crystal  symmetry  system  method  remark  result  experiment
TaS2Cl2  C2/m  -  HSE06+D3  -  calculated least direct gap 2.20 eV; density 5.11 g/cm³; energy above competing phases 20 meV/atom  -
SrMgH4  Cmc21, no. 36  -  DFT-HSE06  -  calculated least direct gap 4.26 eV  -
Tl2SnF6  P-3m1, no. 164  -  DFT-HSE06  -  calculated least direct gap 5.55 eV; calculated band gap with spin-orbit coupling 5.35 eV  -
YBiO2Br2  Pmma, no. 51  -  DFT-HSE06  -  calculated least direct gap 4.89 eV  -
antifluorite K2O  Fm-3m  -  DFT-HSE06  -  calculated least direct gap 3.66 eV  -
K2SnBr6  P4/mnc  -  r2SCAN+rVV10  -  calculated least direct gap 1.96 eV  -
PbCuAsS3  Pmn21, no. 31  -  DFT-HSE06  -  calculated least direct gap 1.70 eV  band gap 1.33 eV (295 K)
Bi5NbO8(AsO4)2  P2, no. 3  -  DFT-HSE06  -  calculated least direct gap 2.41 eV  -
MnBrCl  P3m1, no. 156  -  HSE06+D3  -  calculated least direct gap 4.78 eV; density 3.94 g/cm³  -
Bi2CdO4  C2/m, no. 12  -  DFT-HSE06  -  calculated least direct gap 3.52 eV  -
Ra2Ca(O2)3  C2/c, no. 15  -  DFT-HSE06  -  calculated least direct gap 3.90 eV  -
SrCd2Br6  Pbcn, no. 60  -  DFT-HSE06  -  calculated least direct gap 3.38 eV  -
CsLuS2  R-3m, no. 166  -  DFT-HSE06  -  calculated least direct gap 3.76 eV  -
langasite-type strontium tantalum gallium silicate  -  -  DFT-r2SCAN  -  calculated least direct gap 4.77 eV  -
colquiriite-type lithium strontium aluminum fluoride  -  -  DFT-r2SCAN  -  calculated least direct gap 8.38 eV  optical gap 10.4 eV (optical absorption edge)
Ba2TeO5  Pnma  no spin  DFT-r2SCAN  -  calculated least direct gap 2.63 eV  -
BaAg2S2  I41/amd, no. 141  -  DFT-HSE06  -  calculated least direct gap 3.20 eV  -
K3Cu3Se2S  Pmmn, no. 59  -  DFT-HSE06  -  calculated least direct gap 1.67 eV  -
caesium metaborate (CsBO2)  C2, no. 5  -  DFT-HSE06  -  calculated least direct gap 5.46 eV  -
LaCuTe2  Pnma, no. 62  -  DFT-HSE06  -  calculated least direct gap 1.49 eV  -
half-Heusler FeTiTe  -  -  DFT-HSE06  -  calculated least direct gap 2.64 eV  -
Tl2ZnSiO4  R3, no. 146  -  DFT-HSE06  -  calculated least direct gap 3.73 eV  -
CsNdHf2O6  P4/mmm  -  DFT-r2SCAN  4f levels left out  calculated least direct gap 3.41 eV  -
TlPbLaF6  Imm2, no. 44  -  DFT-r2SCAN  -  calculated least direct gap 4.84 eV  -